First-principles data

Within transition-state theory on r²SCAN+rVV10, one HCl molecule in amorphous SiO2 (remark: not checked against measurements; a learned potential made the glass; may hold only below about 10^5 Pa; uncertain by an order of magnitude or more; a real film may be far more permeable) is found to have a common logarithm of the infinite-dilution permeability in mol m⁻¹ s⁻¹ Pa⁻¹ at T = 25 °C (median of 5 supercells) of -36.7. A Zn atom (neighbours O at 1.95, 2.00, 2.07 and 2.14 Å; nearest metal Ga at 2.98 Å; 4.01 Å from the defect) at an O vacancy (charge +1; the missing O was bonded to 2 Ga and 1 Zn; nearest metals Ga at 1.5 Å, Ga at 2.0 Å, Zn at 2.1 Å, Ga at 3.3 Å and Ga at 3.4 Å) in amorphous Ga-Zn oxide (Ga:Zn = 1:1) was studied in HSE06 on r²SCAN geometries (remark: a learned potential made the glass; this form is never the stable one in HSE06), where its s-like net spin within the atom's PAW radius equals 0.002 electrons, its α minus β p-electron population in the atom's PAW sphere equals 0.002 electrons and its d component of the site-projected spin magnetisation (PAW sphere) equals 0.001 electrons. The point defect Ta_In in InP (uncharged, 2 unpaired e⁻) was studied in PBEsol (partly with r²SCAN force constants) + T-matrix and Boltzmann transport (remark: the same calculation in r2SCAN missed its lab check; leaves out scattering by the defect's spin or reorientation; from a small supercell, whose images affect the defect strongly), where its number density of defects degrading the 300 K lattice thermal conductivity by 10% equals 1e+19 cm^-3 and its number density of defects degrading the 300 K lattice thermal conductivity by 50% equals 1.5e+20 cm^-3. the dissociative attachment process e + ZrF₃(OH) → F + ZrF₂(OH)⁻ in the gas phase was studied in PBE0-D3(BJ)//ωB97X-D3(BJ) (remark: not checked against measurements), where its 0 K thermochemical threshold energy equals 5.92 eV. the dissociative attachment process e + SnCl₂I → Cl + SnClI⁻ in the gas phase was studied in ωB97M-V//ωB97X-D3(BJ) (remark: not checked against measurements), where its 0 K thermochemical threshold energy equals 0.23 eV. CH₃O on Ni/Si-terminated NiSi(111) was studied in rev-vdW-DF2, where its shortest O-Si distance (adsorbate O, surface Si) equals 1.65 angstrom, its C–H bond length in the adsorbate equals 1.10 angstrom and its C–O bond length in the adsorbate equals 1.43 angstrom. An In atom (neighbours O at 2.10, 2.12, 2.20, 2.35, 2.37 and 2.39 Å; nearest metal Zn at 3.06 Å; 5.04 Å from the defect) at interstitial H (charge 0; as H on metal; nearest metals Zn at 1.7 Å, Zn at 1.8 Å, Ga at 2.9 Å, In at 3.0 Å and Zn at 3.1 Å) in amorphous In-Ga-Zn oxide (In:Ga:Zn = 5:1:6) was studied in LAK on r²SCAN geometries (remark: a learned potential made the glass; the structure isn't a minimum in HSE06; the isotropic part lacks core polarization; this form is never the stable one in HSE06), where its isotropic ¹¹⁵In HFCC equals -46.6 MHz, its principal value of A(¹¹⁵In) with the smallest magnitude equals -45.1 MHz, its principal value of A(¹¹⁵In) with the second-largest magnitude equals -47.0 MHz and its ¹¹⁵In hyperfine interaction along the principal axis of strongest coupling equals -47.7 MHz. a two-atom system of uncharged Sc and As in free space (spin treatment: unrestricted, state: lowest found) was studied in scalar-relativistic CCSD(T) (remark: less sure, as one determinant describes the pair poorly; unlike r2SCAN's), where its number of excess majority-spin electrons at a distance of 1.3 Å equals 0.00. Within HSE06 + Boltzmann transport with a constant mean free path, Y₄PtGa₁₂ (#229) (relaxed using the r2SCAN functional) (remark: the same calculation in r2SCAN missed its lab check) is found to have a single-band carrier concentration at 295 K from the absolute value of the mean R_H of 2.17 ×10²² cm⁻³ and a Hall mobility per nm of mean free path at 295 K of 1.04 cm²/Vs. Within ωB97X-D3(BJ), gaseous AlMe2(PH3)⁺ (singlet, cation of: dimethyl(phosphine)aluminium) is found to have a r(Al-C) (center to ligand) of 1.917 angstrom, a distance between the aluminum and phosphorus atoms of 2.488 angstrom, a carbon–aluminum–carbon angle of 144 ° and a C–Al–P valence angle of 108 °. Sb on Ga's site in ZnInGaO4 (R3m) (ordered model, neutral, 1e20 defects/cm³, averaged over directions) was studied in r²SCAN + T-matrix and Boltzmann transport (remark: this method missed its lab check; the real, disordered material conducts heat much less well; rough, as an atom is too loosely held to be harmonic), where its lattice contribution to the thermal conductivity at 200 K equals 20.5 W m-1 K-1, its lattice contribution to the thermal conductivity at 400 K equals 11.1 W m-1 K-1 and its lattice contribution to the thermal conductivity at 600 K equals 7.78 W m-1 K-1. silicon-doped rocksalt Al₀.₆₇Sc₀.₃₃N, dopant site fraction 6.25%, compensating cation-vacancy site fraction 2.08% (relaxed lattice parameters and positions (zero stress), one Al₂₈Sc₁₆Si₃N₄₈ SQS, no configurational averaging) was studied in HSE06 on r²SCAN+rVV10 geometries (remark: the same calculation in r2SCAN+rVV10 missed its lab check), where its ΔE vs. wurtzite (B4) equals 140.9 meV per formula unit. F on S's site next to interstitial H in 2H-MoS2 (P63/mmc) (2H polytype, at the measured lattice, charge 0, Cs symmetry, local vibrational mode: the 3rd highest of 3, a bend or wag of H across its bonds to Mo and F) was studied in DFT (r2SCAN), where its harmonic frequency ω equals 663 1/cm and its harmonic vibrational frequency of the deuterated defect (H → D) equals 503 1/cm. Within ωB97M-V/SMD//B3LYP-D4, Si–Si bond cleavage in the SiGe cluster model SiH(GeH₃)(SiH₃)-SiH₃ by F⁻ in aqueous solution (with 3 extra explicit water molecules and 1 M etchant, via an associative route) (remark: this method missed its lab check) is found to have a ΔE‡_elec(gas) contribution to ΔG‡ (25 °C) of -27.8 kJ mol⁻¹, a continuum solvation term of the activation Gibbs energy ΔG‡ at 25 °C of 85.1 kJ mol⁻¹, a zero-point correction to the Gibbs free energy barrier at 25 °C of -3.7 kJ mol⁻¹, a thermal enthalpy contribution to the Gibbs free energy of activation at 25 °C of -2.4 kJ mol⁻¹ and a -TΔS term in the Gibbs free energy barrier at 25 °C of 59.6 kJ mol⁻¹. Within optB88-vdW//rev-vdW-DF2, SiClF₃ adsorbed on the Si-terminated (101̄1) surface of hexagonal MoSi₂ (remark: the same calculation in rev-vdW-DF2 missed its lab check) is found to have an energy of adsorption (negative = exothermic) of -0.37 eV and a formation energy referenced to gas-phase HF, SiH₄, HCl and H₂ of -5.19 eV. Within r²SCAN on r²SCAN+rVV10 geometries, the reaction Ge-O + H2 → Ge-H + H-O of one molecule with one Ge-O bond in amorphous-phase GeO₂ (attack at the Ge of one GeO4 unit, 1.74 Å bond taken as typical, leaving O shared by 2 Ge with a bridging angle of 126°) (remark: the same calculation in r2SCAN+rVV10 missed its lab check on reaction energies; a learned potential made the glass; reducing the cations instead may be far more favourable) is found to have a net reaction energy E_rxn (reference: molecule in vacuum and empty glass matrix, negative values favorable) of 0.37 eV. GaN:Hf with compensating cation vacancies, layered hexagonal with the layers fixed flat, cation-site fractions 6.25% Hf and 2.08% vacant (relaxed lattice parameters and positions (zero stress), one Ga₄₄Hf₃N₄₈ SQS, no configurational averaging) was studied in HSE06 on r²SCAN+rVV10 geometries (remark: this method missed its lab check), where its theoretical E_gap (counting any defect levels) equals 2.6 eV. (0001)-oriented wurtzite-type Ga₀.₆₇Sc₀.₃₃N between Ti(0001) electrodes at zero bias (single-domain film 8 cation planes thick, less abundant cation ordered in zigzag chains, hexagonal close-packed titanium strained to match the film) was studied in RPBE on r²SCAN+rVV10 geometries (remark: the same calculation in HSE06 missed its lab check; an electrode reconstructed; an interface reacted), where its electron barrier height for polarization directed away from the interface equals 0.90 eV, its n-type Schottky barrier with polarisation pointing towards the interface equals 1.44 eV, its p-type SBH (polarization away from the interface) equals 2.29 eV and its p-type Schottky barrier with polarisation pointing towards the interface equals 1.74 eV. gaseous tmeda (name: tetramethylethylenediamine) was studied in ωB97X-D3(BJ), where its ZPE equals 6.108 eV. Ru on Ge's site in diamond-cubic Ge (Fd-3m) (net spin 0 μB at charge 0 and 1 μB at charge -1) was studied in HISS (remark: this method missed its lab check), where its acceptor ionization energy (-/0) equals 0.86 eV and its (-/0) defect level below the bottom of the conduction band equals 0.21 eV. Within B3LYP-D4/C-PCM, the first transition state in the aqueous cleavage of the Si-O bond of Si(OH)3-OSiH3 (a cluster model of SiO2) by acid hydrolysis with H3O⁺ (3 further explicit waters, etchant at 1 mol/L, associative path; at this point: Si-O forms and H transfer) is found to have a r(Si–O_leaving) of 1.799 angstrom, a modulus of the imaginary frequency ω_i of 264 1/cm, a length of the partially formed Si-O bond of 2.013 angstrom and an attack angle relative to the bond to the leaving group of 179 °. a slab model of the antipolar orthorhombic Pbca HfO₂ (210) surface (free-standing, 3 cation layers) (pristine surface, indexed using lattice parameters 10.0, 5.2 and 5.0 Å) was studied in r²SCAN+rVV10 (remark: not checked against measurements; it may have no barrier to the lower form; only metastable; the k-mesh can miss a band edge), where its E_vac − E_CBM(bulk) at the surface with the higher vacuum level equals 1.24 eV and its electron affinity measured from the bulk E_C to the lower of the two surface vacuum levels equals 1.20 eV. Vac_O-C_O in ordered Hf₀.₅Zr₀.₅O₂ (#7) (polar orthorhombic phase, Hf and Zr in alternate (001) planes, charge -1, spin 1/2, on the O site with 1 Hf and 2 Zr at a mean 2.11 Å and the O site with 2 Hf and 2 Zr at a mean 2.19 Å, about C1 symmetry, nucleus: Zr with 6 O at 2.11 to 2.23 Å, with the most spin) was studied in r²SCAN on HSE06 geometries (remark: this charge is never the stable one; the isotropic part lacks core polarization; in a test radical the isotropic part was over 25% off the all-electron value), where its ⁹¹Zr dipolar hyperfine term T (A∥ = a_iso + 2T) equals -16.6 MHz. Ag at the Σ9 (111)/(-1-15)[1-10] asymmetric tilt grain boundary in fcc Cu (occupying Cu lattice sites, 3.01 solutes per nm²) was studied in LAK + Landauer transport (remark: the same calculation in r2SCAN missed its lab check on pure metals' clean boundaries; a lower structure may exist; may not be converged), where its added area-specific resistance vs. the undoped boundary equals 0.014 fΩ m², its resistance-area product equals 0.160 fΩ m², its mean reflection coefficient for electrons arriving from the (111) grain equals 14.8 %, its mean reflection coefficient for electrons arriving from the (1̄1̄5) grain equals 15.7 % and its Landauer conductance per unit cross-sectional area equals 0.9504 ×10¹⁵ S/m².